{"compound": "Ti₂CuAg₃", "space_group": "P6̄m2", "system": "-0.75% biaxial strain in the (11-20) plane", "method": "SevenNet-l3i5 (machine-learned potential)", "remark": "without LO-TO splitting", "highest phonon wavenumber at q = 0 (without LO–TO splitting) [cm^-1]": 212}
{"compound": "In₂GaPSb₂", "space_group": "P3m1", "system": "on the lattice of In2GaAsSb2", "method": "MACE-MPA-0 (machine-learned potential)", "remark": "without LO-TO splitting", "highest phonon wavenumber at q = 0 (without LO–TO splitting) [cm^-1]": 298}
{"compound": "D022 VPt₃", "method": "MEAM (force field)", "remark": "without LO-TO splitting", "highest phonon wavenumber at q = 0 (without LO–TO splitting) [cm^-1]": 289}
{"compound": "In₂BiTe", "space_group": "R3̄m", "method": "r²SCAN", "remark": "without LO-TO splitting", "highest phonon wavenumber at q = 0 (without LO–TO splitting) [cm^-1]": 113}
{"compound": "ZrSc₃Mo₆Cr₂", "space_group": "R3m", "method": "GGA-PBEsol", "remark": "without LO-TO splitting", "highest phonon wavenumber at q = 0 (without LO–TO splitting) [cm^-1]": 329}
{"compound": "ScCo₂Al", "space_group": "Fm3̄m", "system": "on the lattice of ScCo2Sn", "method": "HSE06", "remark": "doubtful; without LO-TO splitting", "highest phonon wavenumber at q = 0 (without LO–TO splitting) [cm^-1]": 264}
{"compound": "IrCu", "space_group": "Pm3̄m", "method": "HSE06", "remark": "without LO-TO splitting", "highest phonon wavenumber at q = 0 (without LO–TO splitting) [cm^-1]": 256}
{"compound": "InAlN2", "space_group": "R3m", "system": "+0.8% biaxial strain in the (10-10) plane", "method": "GGA-PBEsol", "remark": "without LO-TO splitting", "highest phonon wavenumber at q = 0 (without LO–TO splitting) [cm^-1]": 703}